Calculated properties

We ran r2SCAN+rVV10 on thorium zirconium telluride (ThZrTe6) (Pm) and found that its cell volume per atom is 32.9 Å³ per atom.

When ZrRhBi intermetallic (F-43m) is calculated with HSE06 hybrid DFT, the theoretical smallest direct band-gap energy Eg,dir is 1.81 eV.